Simulation summary

Task: estimate the r2SCAN+rVV10 result for GeWO4 in C2/m, No. 12.
Answer: average volume per atom 10.1 Å^3/atom

Task: estimate the HSEsol result for NaMgZnBeScSe5 in Pm.
Answer: average volume per atom 20.9 Å^3/atom

Task: estimate the rev-vdW-DF2 result for BiTeI in P-3m1, No. 164.
Answer: average volume per atom 38.3 Å^3/atom

Q: What does r2SCAN give for Zr10NiSnSb4 in I422?
A: The average volume per atom is 21.6 Å^3/atom.